Computed values

Task: estimate the DFT (r2SCAN) result for Y2Ir2Zn3 (space group C2/m).
Answer: field gradient Vzz (Y) -6.61 ×10²¹ V/m² and field gradient's asymmetry (Y) 0.34

Task: estimate the DFT (r2SCAN) result for Li2SeO4·H2O (space group #4).
Answer: elastic constant (C44) 26.5 GPa, elastic constant (C55) 15.3 GPa, elastic constant (C66) 14.5 GPa, elastic constant (C15) -2.6 GPa, elastic constant (C25) 1.6 GPa and elastic constant (C35) 1.7 GPa

Task: estimate the DFT (r2SCAN) result for hafnium monoboride (space group #63).
Answer: resistivity times mean free path along worst axis 21.4 ×10⁻¹⁶ Ω m²

Q: What does DFT (r2SCAN) give for CaGaAl (space group #186)?
A: The volume is 21.6 Å³ per atom.

Task: estimate the DFT (r2SCAN) result for PbPa2NpO8 (space group #119).
Answer: theoretical least direct gap 0.97 eV and theoretical band gap with spin-orbit coupling 0.74 eV

Q: What does r2SCAN+rVV10 give for Rb4CdCl6 (space group R-3c)?
A: The theoretical band gap is 4.66 eV.

Q: What does DFT (r2SCAN) give for Cr2TiSe4 (space group #8)?
A: The mean Bader basin volume (Cr) is 11.4 Å³, the mean Bader basin volume (Ti) is 10.3 Å³ and the mean Bader basin volume (Se) is 27.2 Å³.

Task: estimate the DFT (r2SCAN) result for Y2ZrPd9 (space group #123).
Answer: interband ε2 (3 eV) 21 and interband ε2 (5 eV) 9.5